Calculated properties

- BiAu2Pd3 [Cmmm], Mössbauer signal from 197Au nuclei: DFT (r2SCAN) Au quadrupole splitting -0.85 mm/s, electric field gradient Vzz at Au -7.94 ×10²¹ V/m², ηQ(Au) 0.26
- Sn2AuIrLa [P4/nmm], Mössbauer signal from 197Au nuclei: DFT (r2SCAN) Au quadrupole splitting -0.88 mm/s, electric field gradient Vzz at Au -8.31 ×10²¹ V/m², ηQ(Au) 0.00
- Au2Sc8C3N3 [P-3m1], Mössbauer signal from 197Au nuclei: DFT (r2SCAN) Au quadrupole splitting 1.81 mm/s, electric field gradient Vzz at Au 17.0 ×10²¹ V/m², ηQ(Au) 0.00
- AuYSrSe3 [C2/m], Mössbauer signal from 197Au nuclei: r²SCAN+rVV10 Au quadrupole splitting 1.30 mm/s, electric field gradient Vzz at Au 12.2 ×10²¹ V/m², ηQ(Au) 0.21
- NbWRhIr [I-4m2], 193Ir Mössbauer spectrum: DFT (r2SCAN) Ir quadrupole splitting -0.12 mm/s, electric field gradient Vzz at Ir -0.76 ×10²¹ V/m², ηQ(Ir) 0.00
- AuCu2Mg [Pmmn], Mössbauer signal from 197Au nuclei: DFT (r2SCAN) Au quadrupole splitting 0.77 mm/s, electric field gradient Vzz at Au 6.81 ×10²¹ V/m², ηQ(Au) 0.65
- AuHfLaAs3 [P21/m], Mössbauer signal from 197Au nuclei: DFT (r2SCAN) Au quadrupole splitting 1.51 mm/s, electric field gradient Vzz at Au 14.3 ×10²¹ V/m², ηQ(Au) 0.00
- AuAgPd6 [C2/m], Mössbauer signal from 197Au nuclei: DFT (r2SCAN) Au quadrupole splitting 0.19 mm/s, electric field gradient Vzz at Au 1.70 ×10²¹ V/m², ηQ(Au) 0.48